First-principles data

AlN, strontium substitutional on aluminum (Sr_Al), -1 charge state, excluding phonon scattering by free carriers, isotropic average | r²SCAN + T-matrix and Boltzmann transport (remark: this method missed its lab check on dopants that give free carriers; the defect's scattering is probably a little low) | number density of defects degrading the 300 K lattice thermal conductivity by 10% 1.8e+18 per cm³ | number density of defects degrading the 300 K lattice thermal conductivity by 50% 3.8e+19 per cm³
zinc-blende BP (space group F-43m, cubic), antimony substitutional on boron (Sb_B), zero net charge | HSE06 (partly with r²SCAN force constants) + T-matrix and Boltzmann transport (remark: the same calculation in r2SCAN missed its lab check; rough, as its electronic state depends on the k-points) | number density of defects degrading the 300 K lattice thermal conductivity by 10% 1.7e+18 per cm³ | number density of defects degrading the 300 K lattice thermal conductivity by 50% 2.5e+19 per cm³